Simulation summary

CH<sub>2</sub>ICH* on W(110) / rev-vdW-DF2 (remark: some starts fell apart, so it may be short-lived) / minimum bond length from adsorbed-species carbon to surface tungsten: 2.24 Å / minimum bond length from adsorbed-species hydrogen to surface tungsten: 1.91 Å / minimum bond length from adsorbed-species iodine to surface tungsten: 2.79 Å / max. C-H bond length (adsorbate): 1.20 Å / C-C bond length of the adsorbed species: 1.51 Å / intra-adsorbate C–I bond length: 2.24 Å